Calculated properties

[rev-vdW-DF2] SiH2N(C(CH3)(NCH3))(CH3) adsorbed on Ru/Si-terminated CsCl-type RuSi(110): N-Si bond length within the adsorbate = 1.86 Å, longest Si-H bond length within the adsorbate = 1.73 Å
[rev-vdW-DF2] SiHN(C(CH₃)(NCH₃))(CH₃) adsorbed on a cobalt/silicon-terminated CoSi(100) slab: N-Si bond length within the adsorbate = 2.02 Å, Si-H bond length within the adsorbate = 1.51 Å
[rev-vdW-DF2] SiHN(C(CH₃)(NCH₃))(CH₃) adsorbate on the Ru(101̄5) slab (remark: some starts fell apart, so it may be short-lived): N-Si bond length within the adsorbate = 1.88 Å, Si-H bond length within the adsorbate = 1.76 Å
[rev-vdW-DF2] SiCl2N(C(CH3)(NCH3))(CH3) adsorbed on Sc/Si-terminated ScSi(010) (axes c < a < b): N-Si bond length within the adsorbate = 1.95 Å, longest Si-Cl bond length within the adsorbate = 2.32 Å
[rev-vdW-DF2] SiCl₂N(C(CH₃)(NCH₃))(CH₃)(ad) on the (100) face of delta-phase Ni₂Si ending in a layer of Ni (b axis shortest, c axis longest): N-Si bond length within the adsorbate = 1.78 Å, longest Si-Cl bond length within the adsorbate = 2.24 Å